With r²SCAN+rVV10, we obtain for BaMgAs2 (I4/mmm) a wavelength (dip in reflectance) of 570 nm and a reflectance (dip in reflectance) of 13 %.
With DFT (r2SCAN), we obtain for Ga₈GePt₆ (#148) a wavelength (dip in reflectance) of 700 nm and a reflectance (dip in reflectance) of 54 %.
With DFT (r2SCAN), we obtain for Al₂CuIr₂PdTi₂ (#115) a wavelength (dip in reflectance) of 440 nm and a reflectance (dip in reflectance) of 38 %.
Calculations on CrRhPt2 (P4/mmm) with DFT (r2SCAN) yield a wavelength (dip in reflectance) of 600 nm and a reflectance (dip in reflectance) of 61 %.
With DFT (r2SCAN), we obtain for B2 LiMg (#221) a wavelength (dip in reflectance) of 720 nm and a reflectance (dip in reflectance) of 63 %.
Calculations on In3SbSe2 (I4/mmm) with r²SCAN+rVV10 yield a wavelength (dip in reflectance) of 650 nm and a reflectance (dip in reflectance) of 39 %.
Calculations on CaSiZn (#194) with DFT (r2SCAN) yield a wavelength (dip in reflectance) of 410 nm and a reflectance (dip in reflectance) of 32 %.
Calculations on La₄N₂S (#12) with DFT (r2SCAN) yield a wavelength (dip in reflectance) of 490 nm and a reflectance (dip in reflectance) of 16 %.